Calculated properties

triclinic MnFeB2O6 (P-1, No. 2); r2SCAN+U and HSE06; static dielectric constant 12.0
monoclinic V2MnSe4 (C2/m, No. 12); r2SCAN and PBEsol+U; static dielectric constant 23.9
Tl2HgGeTe4 (I-42m); r2SCAN and r2SCAN+rVV10; static dielectric constant 29.9
trigonal Mo2VSe2S4 (P3m1, No. 156); r2SCAN+U+rVV10 and HSE06; static dielectric constant 12.6
cubic Nd3Sb5O12 (I-43m, No. 217); r2SCAN meta-GGA; static dielectric constant 19.5
hexagonal Nd2OSeF2 (P63/m, No. 176); r2SCAN meta-GGA; static dielectric constant 13.2
monoclinic ZnMg5O6 (C2/m, No. 12); r2SCAN meta-GGA; static dielectric constant 11.4
monoclinic iron(III) tantalate (P2/c, No. 13); r2SCAN+U and HSE06; static dielectric constant 25.8
CdSe (P42/mnm); r2SCAN and r2SCAN+rVV10 (remark: has imaginary modes); static dielectric constant 9.2; vs expt.: CdSe (wurtzite, P63mc): static permittivity 10.6 (300 K)
orthorhombic ZrSiTe4 (Cmc21, No. 36); r2SCAN and r2SCAN+rVV10; static dielectric constant 15.6
monoclinic Zn6Ba3Si4TeO20 (C2/m, No. 12); r2SCAN meta-GGA; static dielectric constant 11.7
monoclinic NaCs2AsO4 (P21/m, No. 11); r2SCAN meta-GGA; static dielectric constant 8.0
monoclinic EuLiAsS3 (P21/c, No. 14); PBEsol+U; static dielectric constant 13.2
monoclinic Na3YB2O6 (P21/c, No. 14); r2SCAN meta-GGA; static dielectric constant 9.1
CoSi(BO3)2 (R-3); r2SCAN+U and HSE06; static dielectric constant 8.3
half-Heusler lithium zinc nitride; r2SCAN meta-GGA; static dielectric constant 14.6